Computed values

crystal  space group  method  bulk modulus B [GPa]
NbRuSi  Ima2  DFT-r2SCAN  243